{"compound": "monoclinic Sn3N2P2", "space_group": "P2_1/m", "method": "DFT (PBEsol)", "incompressibility [GPa]": 56}
{"compound": "monoclinic Au2PbS3", "space_group": "Cc", "system": "on the lattice of Au2SnS3", "method": "HSE06@PBE", "calculated minimum direct band gap [eV]": 1.019}
{"compound": "Ni2GeO4", "space_group": "Fd-3m", "system": "+1.5% biaxial strain in the (001) plane, other dimensions held", "method": "mBJ", "net magnetic moment μ [μB per atom]": 0.57}
{"compound": "orthorhombic PbSnO2", "space_group": "Cmc2_1", "method": "hybrid DFT (HSE06)", "calculated minimum direct band gap [eV]": 2.412}
{"compound": "tetragonal Tb2MnAl12", "space_group": "P4/nbm", "method": "DFT (PBE)", "average volume per atom [Å³ per atom]": 19.1}
{"compound": "stishovite (silica)", "method": "MS2", "remark": "doubtful: it includes the strain energy of another functional's geometry", "energy relative to the Pna21 phase [meV/atom]": 74.36}
{"compound": "tetragonal Ce2SbO2", "space_group": "I4/mmm", "system": "on the lattice of Ce2BiO2", "method": "SCAN", "net magnetic moment μ [μB per atom]": 0.29}
{"compound": "hexagonal PdNi5", "space_group": "P-6m2", "method": "EAM (force field)", "polycrystalline shear modulus in the Voigt-Reuss-Hill approximation [GPa]": 61.18, "Hill Young's modulus E_H [GPa]": 161.6, "second-order elastic constant C11 [GPa]": 267.2, "second-order elastic constant C12 [GPa]": 133.7, "second-order elastic constant C13 [GPa]": 82.00, "second-order elastic constant C33 [GPa]": 232.3}
{"compound": "CsCaI2Br", "space_group": "Pmmm", "system": "-1% biaxial strain in the (001) plane", "method": "DFT-LDA", "elastic strain energy [meV/atom]": 1.293, "mean in-plane normal stress in the tension-positive convention [GPa]": -0.568}
{"compound": "2H-WSSe", "space_group": "P63mc", "system": "+1% biaxial strain in the (0001) plane", "method": "r²SCAN+D3(BJ)", "average volume per atom [Å³ per atom]": 19.5}
{"compound": "ScSi3", "space_group": "Pm-3m", "method": "DFT (PBE)", "v_L (polycrystal) [km s⁻¹]": 6.673, "polycrystalline shear wave velocity [km s⁻¹]": 3.583, "Θ_D (elastic) [K]": 476.8}
{"compound": "413 MAX phase Ti4AlN3", "system": "+1% biaxial strain in the (0001) plane", "method": "DFT (PBEsol)", "lowest zone-center optical phonon frequency (negative if imaginary) [1/cm]": 68.75}
{"compound": "hexagonal GeSb4Te7", "space_group": "P-3m1", "system": "-1.2% biaxial strain in the (0001) plane", "method": "rVV10", "out-of-plane strain normal to (0001) [%]": 1.306}
{"compound": "tetragonal Y3Ti3Al2C2", "space_group": "P4mm", "system": "+1.5% biaxial strain in the (100) plane", "method": "PET-MAD-S 1.6 (machine-learned potential)", "average volume per atom [Å³ per atom]": 19.3}
{"compound": "monoclinic CuAl3", "space_group": "C2/m", "method": "DFT (PBE)", "electronic DOS in a window of about ±0.2 eV centered on the Fermi energy [states/eV per atom]": 0.347}
{"compound": "o-hafnia", "space_group": "Pca2_1", "system": "+2.4% uniaxial strain along [100]", "measured": "unstrained HfO2 (tetragonal, P42/nmc): density 10 g/cm³", "method": "DFT (PBEsol)", "length of lattice vector a [angstrom]": 5.353, "b lattice parameter [angstrom]": 4.981, "lattice parameter c [angstrom]": 5.020, "mass per unit volume [g/cm³]": 10.44, "mean nearest-neighbor separation [angstrom]": 2.057, "shortest bond length from O to its first coordination sphere [angstrom]": 2.028}